Simulation summary

film of Tl on GaSb(100) by r2SCAN meta-GGA -> areal energy density of the interface 0.467 J m-2
ScNbO4(010) (P2/c) deposited on NbBO4(110) (I41/amd) by r2SCAN+rVV10 -> work of separation (WoS) 1.08 J m-2, shortest film–substrate distance 2.04 Å
AgBr(100) (Fm-3m) deposited on PbS(100) (Fm-3m), fit 2 by r2SCAN+rVV10 -> work of separation (WoS) 0.456 J m-2, shortest film–substrate distance 2.65 Å, interface dipole 1.05 eV
Fm-3m Al(110) on P21/m Nb2Se3(10-1) by r2SCAN+rVV10 -> work of separation (WoS) 0.889 J m-2, shortest film–substrate distance 2.50 Å, interfacial contact potential -0.536 eV
orthorhombic perovskite TiCaO3, (1 2 1) surface by r2SCAN meta-GGA -> ionization potential (semilocal DFT) 6.80 eV, E_vac − E_CBM (semilocal DFT) 3.98 eV
Im-3m Ta(110) on C2/m Lu2Si2O7(110), fit 2 by r2SCAN+rVV10 -> shortest film–substrate distance 2.12 Å, interface dipole 1.98 eV
Pd3Cr deposited on a-SiO2 by r2SCAN with HSE06 band edges (remark: a learned potential made the glass; doubtful) -> φBp 4.65 eV
Pd(100) (Fm-3m)/Cs2HgO2(001) (I4/mmm) contact by r2SCAN+rVV10 with HSE06 band edges (remark: this method failed a lab check: a barrier's change between two metals on one substrate) -> φBn 2.64 eV, φBp 0.764 eV
SrPd5(10-10) (P6/mmm)/CdSnP2(110) (I-42d) contact by r2SCAN+rVV10 with HSE06 band edges (remark: this method failed a lab check: a barrier's change between two metals on one substrate) -> φBn 0.250 eV, φBp 0.949 eV
Cu(111) bonded to Li3PO4(110) by r2SCAN+rVV10 with HSE06 band edges -> φBn 4.59 eV
TiAl(001) (P4/mmm) deposited on GaSb(100) (F-43m) by r2SCAN+rVV10 -> shortest film–substrate distance 2.67 Å, interface dipole 0.587 eV
MgO(100) (Fm-3m)/SnSe(010) (Cmcm) heterojunction, fit 2 by r2SCAN+rVV10 with HSE06 band edges -> valence band offset (MgO relative to SnSe) -2.10 eV, conduction band offset (MgO relative to SnSe) 4.10 eV